When Zr on Al's site next to a vacancy of N in wurtzite AlN [P63mc] (charge -1, spin 1/2, about Cs symmetry, nucleus: Al with 3 N at 1.92 to 1.95 Å, 2.85 Å from the atom with the most spin, mean of 2 alike) is calculated with PBEsol on HSE06 geometries, the ²⁷Al quadrupolar coupling constant is -4.35 MHz and the net spin within the atom's Voronoi cell is 0.135 electrons.

We ran HSE06 on the Ca–Zr complex (Ca_Al–Zr_Al) in α-alumina [R-3c] (charge +1, spin 1/2, about C1 symmetry, nucleus: Al with 6 O at 1.85 to 1.98 Å, 1.87 Å from the atom with the most spin) (remark: the sign means little, as η is near 1) and found that its ²⁷Al quadrupolar coupling constant is 1.23 MHz and its asymmetry parameter η is 0.94.